{"formula": "HfS", "sg": "I41md", "xc": "hybrid DFT (HSE06)", "lowest optical phonon at the zone centre (negative if imaginary) [cm⁻¹]": 128.1}
{"formula": "MgZnGeO4", "sg": "Imma, no. 74", "xc": "DFT (r2SCAN)", "lowest optical phonon at the zone centre (negative if imaginary) [cm⁻¹]": 151.2, "mean lattice thermal conductivity at 300 K [W/(m K)]": 17.67, "mean lattice thermal conductivity at 300 K with a single isotope of each element [W/(m K)]": 18.18}
{"formula": "AlTeS", "sg": "Cmcm", "case": "at 4.5 GPa", "xc": "DFT (r2SCAN)", "lowest optical phonon at the zone centre (negative if imaginary) [cm⁻¹]": -193.9}
{"formula": "Fe3PbSi2", "sg": "P-6m2, no. 187", "xc": "DFT-PBEsol", "lowest optical phonon at the zone centre (negative if imaginary) [cm⁻¹]": 113.7}
{"formula": "Ti3PtN", "sg": "Pmmm, no. 47", "xc": "DFT-PBEsol", "lowest optical phonon at the zone centre (negative if imaginary) [cm⁻¹]": 76.88}
{"formula": "InGa2Sb3", "sg": "Cmc2_1, no. 36", "xc": "DFT (r2SCAN)", "lowest optical phonon at the zone centre (negative if imaginary) [cm⁻¹]": 32.24, "mean lattice thermal conductivity at 300 K [W/(m K)]": 12.94, "mean lattice thermal conductivity at 300 K with a single isotope of each element [W/(m K)]": 13.06}
{"formula": "MnP-type vanadium(II) sulfide", "case": "+1% equibiaxial strain in (001), other strain components zero", "xc": "CHGNet 0.3.0 (machine-learned potential)", "lowest optical phonon at the zone centre (negative if imaginary) [cm⁻¹]": 104.8}
{"formula": "Rb2Sb2STe2Se", "sg": "P1", "xc": "DFT (r2SCAN)", "lowest optical phonon at the zone centre (negative if imaginary) [cm⁻¹]": 20.94, "mean electronic relative permittivity": 6.039, "long-wavelength refractive index (mean over directions)": 2.458}
{"formula": "NiBi2", "sg": "C2/m, no. 12", "case": "+2.4% strain along [001], no Poisson relaxation", "xc": "DFT-PBEsol", "lowest optical phonon at the zone centre (negative if imaginary) [cm⁻¹]": 52.28}
{"formula": "Hg4SSe2Te", "sg": "P-4m2", "case": "on the lattice of Cd4SSe2Te", "xc": "GAM", "lowest optical phonon at the zone centre (negative if imaginary) [cm⁻¹]": 11.59}
{"formula": "CsOsF6 (caesium hexafluoroosmate(V))", "sg": "R-3m, no. 166", "xc": "DFT-PBEsol", "lowest optical phonon at the zone centre (negative if imaginary) [cm⁻¹]": -27.28}
{"formula": "Mg2NiN2", "sg": "C2/m, no. 12", "case": "ε_biax = +1.5% in the (001) plane", "xc": "DFT (r2SCAN)", "lowest optical phonon at the zone centre (negative if imaginary) [cm⁻¹]": 140.9}